DFT results

diamond cubic Si in Fd-3m, Cu on Si's site, charge -2, spin 1/2, about Cs symmetry, nucleus: Si with 4 Si at 2.34 to 2.36 Å, 5.81 Å from the atom with the most spin by HSE06 => Voronoi atomic spin population ρ 0.015 electrons, s contribution to the site's PAW-sphere spin magnetisation 0.002 electrons, atomic p spin population ρp (PAW sphere) 0.007 electrons